Calculated properties

| formula | symmetry | theory | B_0 [GPa] |
|---|---|---|---|
| monoclinic ZrPt2Zn2 | P21/m, #11 | r2SCAN | 170 |
| cubic BaCu3As3 | Pm-3n, #223 | r2SCAN | 74 |
| rhombohedral BaSr2(PO4)2 | R-3m, #166 | r2SCAN | 91 |
| hexagonal Hf3CrAl3Ge2 | P-62m, #189 | r2SCAN | 131 |